Calculated properties

With r2SCAN+U, we obtain for MoVRbCl6 [P3m1, no. 156] an atomic volume of 30.0 Å3/atom.